- V2TaMoO8 (space group Cmmm), -2.25% [100] uniaxial strain: BLYP density of states within about 0.4 eV of the Fermi energy 0.488 states/eV per atom, spin polarization P close to the Fermi level 81.25 %, maximum spin magnetic moment on a single atom 1.556 μB
- Au2In6Sn (space group P-3m1), -1.2% (0001) biaxial strain: r2SCAN (remark: doubtful) density of states within about 0.4 eV of the Fermi energy 0.312 states/eV per atom, strain energy per atom 2.244 meV atom⁻¹
- CoCu4 (space group P-1): PBE density of states within about 0.4 eV of the Fermi energy 0.764 states/eV per atom, maximum spin magnetic moment on a single atom 1.423 μB
- CuCo2S4 (copper cobalt sulfide) (space group Fd-3m): PBEsol density of states within about 0.4 eV of the Fermi energy 0.458 states/eV per atom
- antiperovskite Mn3GaC, NSP calculation: WC density of states within about 0.4 eV of the Fermi energy 1.528 states/eV per atom
- Li2Ti3NbO8 (space group R-3m): PBE density of states within about 0.4 eV of the Fermi energy 0.426 states/eV per atom
- ordered W0.75Mo0.25S2 (space group Pm): r2SCAN density of states within about 0.4 eV of the Fermi energy 0.276 states/eV per atom
- SnSTe (space group P3m1), +3% uniaxial strain along [0001], other dimensions held: PBE+D3(BJ) density of states within about 0.4 eV of the Fermi energy 0.390 states/eV per atom, strain energy per atom 1.976 meV atom⁻¹, uniaxial stress (tension positive) 0.796 GPa
- Ta2Mo2S5Te3 (space group Cm): r2SCAN+D3(BJ)-ATM (remark: doubtful) density of states within about 0.4 eV of the Fermi energy 0.427 states/eV per atom
- Ta4Ru2C3N3 (space group P-62m): r2SCAN (remark: doubtful) density of states within about 0.4 eV of the Fermi energy 0.540 states/eV per atom
- Ga2NSb (space group Cm): PBEsol density of states within about 0.4 eV of the Fermi energy 0.197 states/eV per atom
- W2Sn3S5Se5 (space group P3m1): WC density of states within about 0.4 eV of the Fermi energy 0.308 states/eV per atom
- Hf5N5O2 (space group C2/m), uniaxial [010] strain of -1.5%, laterally clamped: r2SCAN density of states within about 0.4 eV of the Fermi energy 0.094 states/eV per atom, strain energy per atom 5.058 meV atom⁻¹, uniaxial stress (tension positive) -9.213 GPa
- Co2Ni3Si10 (space group R-3m), -0.8% (0001) biaxial strain: PBEsol density of states within about 0.4 eV of the Fermi energy 0.211 states/eV per atom, strain energy per atom 1.814 meV atom⁻¹, mean in-plane stress σ∥ (positive = tensile) -2.945 GPa
- HfNb3O8 (space group Pmmm), +1.6% biaxial strain in the (001) plane, other dimensions held: PBEsol density of states within about 0.4 eV of the Fermi energy 0.486 states/eV per atom, strain energy per atom 10.59 meV atom⁻¹, mean in-plane stress σ∥ (positive = tensile) 8.988 GPa
- TiVS4 (space group P-3m1), keeping the HfVS4 lattice: PBE density of states within about 0.4 eV of the Fermi energy 0.468 states/eV per atom, spin polarization P close to the Fermi level 61.50 %, maximum spin magnetic moment on a single atom 1.132 μB
- Ti2TaCo6Al3 (space group Pmm2), +1% (001) biaxial strain: optB86b-vdW density of states within about 0.4 eV of the Fermi energy 0.757 states/eV per atom, spin polarization P close to the Fermi level 0.05 %, maximum spin magnetic moment on a single atom 0.223 μB
- CoAu6Si (space group P4/mmm): r2SCAN density of states within about 0.4 eV of the Fermi energy 0.604 states/eV per atom, maximum spin magnetic moment on a single atom 1.968 μB
- InB5N3As3 (space group Cm): PBEsol (remark: doubtful) density of states within about 0.4 eV of the Fermi energy 0.054 states/eV per atom
- TaIr3O8 (space group Cmmm): r2SCAN density of states within about 0.4 eV of the Fermi energy 0.337 states/eV per atom
- TiRu3O8 (space group C2/m), -2% [001] uniaxial strain: LDA density of states within about 0.4 eV of the Fermi energy 0.692 states/eV per atom, strain energy per atom 1.191 meV atom⁻¹, uniaxial stress (tension positive) -1.767 GPa
- Ge6SiC5 (space group Cm), under an applied pressure of 4 GPa: r2SCAN density of states within about 0.4 eV of the Fermi energy 0.175 states/eV per atom
- ordered PtS1.25Se0.75 (space group Pm): r2SCAN density of states within about 0.4 eV of the Fermi energy 0.130 states/eV per atom
- PbGe7 (space group Pmm2): LAK density of states within about 0.4 eV of the Fermi energy 0.066 states/eV per atom